Simulation summary

Compound	Space group	System	Theory	Result
ScZrRuFe	F-43m	(001) biaxial strain, ε = -0.75%	PET-OMat-S (machine-learned potential)	energy difference ΔE with respect to the unstrained lattice 1.631 meV atom⁻¹; mean in-plane stress (negative in compression) -2.159 GPa
WAs2	C2/m	[010] axis strained uniaxially by +2%	MS2	density of states N(E) averaged over approximately EF ± 0.2 eV 0.404 states/eV per atom